1. Mg5ZnO6 (space group R32): HSE06 hybrid DFT computed band gap 4.4 eV
2. Sc3LaS4 (space group No. 221), -1.5% (001) biaxial strain: HSE06 hybrid DFT computed band gap 0.0 eV
3. TiBC (space group No. 194): DFT-LDA computed band gap 0.0 eV
4. AgMoFr2I6 (space group No. 225): PBEsol+SOC computed band gap 0.0 eV
5. AlB3P2Sb2 (space group Cmm2): r2SCAN-L computed band gap 0.0 eV
6. PbSnSrTe3 (space group No. 44): DFT-LDA computed band gap 1.0 eV
7. Ni3Rh2 (space group No. 71), -1% (100) biaxial strain: HSE06 hybrid DFT computed band gap 0.0 eV
8. K2BaSrSb2 (space group P-4m2): DD-r2SCANH computed band gap 2.2 eV
9. InZr2C MAX phase (space group No. 194): MS2 computed band gap 0.0 eV
10. Mo2ZrN3 (space group No. 123): HSE06 hybrid DFT computed band gap 0.0 eV
11. ZrGe2 (space group No. 70): MGGAC computed band gap 0.0 eV; vs experimental value: ZrGe2 (oC12 (ZrSi2), Cmcm): band gap = 0 eV (a metal, no gap)
12. InRhIrTi (space group No. 119): DFT (PBEsol) computed band gap 0.0 eV
13. Ti6GaC (space group R-3): DFT (PBEsol) computed band gap 0.0 eV
14. Cd4STe3 (space group No. 160): MGGAC computed band gap 1.3 eV
15. AlCd2AgSe4 (space group No. 82), at 2 GPa: GW (G0W0 from r2SCAN) computed band gap 1.9 eV
16. SnLiNaO3 (space group No. 5): AM05 computed band gap 2.4 eV